Simulation summary

Within PBE, Hg2Mg5ZnS4Se4 (P1) is found to have a volume of 25.4 Å³ per atom.